{"compound": "triclinic CoO8RbS2", "space_group": "P-1, No. 2", "method": "r²SCAN+U", "O 2p orbital occupancy per atom": 4.9, "occupied O 2p band centre relative to the VBM [eV]": -2.84}